Computed values

With ωB97M-V/SMD//B3LYP-D4 with no outer waters, we obtain for aqueous [Ru(OH)5(H2O)]⁻ (octahedral, triplet) an IAO partial charge of Ru of 1.66 e, a mean q$_{IAO}$ per OH ligand of -0.56 e, an IAO charge on the water ligand of 0.15 e, a partial charge on the most positive H atom from intrinsic atomic orbital analysis of 0.434 e and a net spin population (α − β) on Ru of 1.64.

Calculations on [Ru(NH$_3$)$_2$(H$_2$O)$_4$]²⁺ dissolved in water (singlet with an octahedral ligand arrangement) with ωB97M-V/SMD//B3LYP-D4 with no outer waters yield an IAO partial charge of Ru of 0.85 e, an average net charge per ammonia ligand from IAO population analysis of 0.26 e, an IAO group charge averaged over the water ligands of 0.16 e and a partial charge on the most positive H atom from intrinsic atomic orbital analysis of 0.434 e.